Simulation summary

Formula & Case & Method & Remark & Force constant k of the Fe–Ga stretch (2 nearest Ga atoms) [eV/Å²] & Fe–Ga bond-stretching force constant k (3rd closest Ga atom) [eV/Å²] & Spring constant along the line from iron to the 4th closest gallium atom [eV/Å²] & Force constant k of the Fe–As stretch (2 nearest As atoms) [eV/Å²] & Fe–As bond-stretching force constant k (3rd closest As atom) [eV/Å²] & Bond-stretching force constant k between Fe and its 4th through 6th closest As atoms [eV/Å²] \\
\hline
GaAs & interstitial iron atom, charge +1, 3 unpaired electrons & PBEsol & rough, as an atom is too loosely held to be harmonic; sensitive to a small gap between the defect's levels & 2.7 & 2.7 & 2.8 & 0.5 & 0.7 & 0.6 \\